crystal	symmetry	system	theory	remark	result
gamma-Si$_{3}$N$_{4}$	-	+4.5% [111] uniaxial strain, lateral dimensions fixed	PET-OMat-S (machine-learned potential)	-	energy relative to the unstrained cell 35.97 meV/atom; uniaxial stress, positive in tension 29.14 GPa
tetragonal PtS	-	under +2.25% shear between [001] and [100]	LAK	-	energy relative to the unstrained cell 1.143 meV/atom; shear stress 0.740 GPa
Pb6 S3 Se1 Te2	C2/m	under +5.4% shear between [010] and [100]	PET-OMat-S (machine-learned potential)	-	energy relative to the unstrained cell 11.18 meV/atom; shear stress 2.222 GPa
P1 S3 Sn1	R$\bar{3}$	-3% [11$\bar{2}$0] uniaxial strain, lateral dimensions fixed	rVV10	-	energy relative to the unstrained cell 3.586 meV/atom; uniaxial stress, positive in tension -1.625 GPa
Bi3 Ge2 Mg2 P1	C2	under +4.5% shear between [001] and [010]	r²SCAN+rVV10	-	energy relative to the unstrained cell 3.376 meV/atom; shear stress 0.828 GPa
Mg3Zn2S3Se2	R3m	-2.25% uniaxial strain along [1-100], other dimensions held	SevenNet-0 (machine-learned potential)	-	energy relative to the unstrained cell 3.350 meV/atom; uniaxial stress, positive in tension -2.061 GPa
Bi2 O7 Sr2	Imma	-2.4% strain applied along the [001] axis	CHGNet 0.3.0 (machine-learned potential)	-	energy relative to the unstrained cell 3.448 meV/atom; uniaxial stress, positive in tension -2.835 GPa
F1 Ti1	R$\bar{3}$m	under biaxial strain of +1% in the (0001) plane	HSE06+D3(BJ)	-	energy relative to the unstrained cell 2.421 meV/atom; mean in-plane stress, positive in tension 3.103 GPa
Cu2 La1 Mg1	Fm$\bar{3}$m	under biaxial strain of +3.6% in the (111) plane	r²SCAN+SOC	doubtful	energy relative to the unstrained cell 8.326 meV/atom
C1 Si5	P$\bar{6}$m2	-3% [1$\bar{1}$00] uniaxial strain, lateral dimensions fixed	MEAM (force field)	-	energy relative to the unstrained cell 11.90 meV/atom; uniaxial stress, positive in tension -7.654 GPa
delafossite CuAlO$_{2}$	R$\bar{3}$m	+2% [0001] uniaxial strain, lateral dimensions fixed	DFT (PBEsol)	-	energy relative to the unstrained cell 6.594 meV/atom; uniaxial stress, positive in tension 10.83 GPa
rutile GeO$_{2}$	-	+2% strain applied along the [110] axis	DFT (PBEsol)	-	energy relative to the unstrained cell 4.245 meV/atom; uniaxial stress, positive in tension 7.553 GPa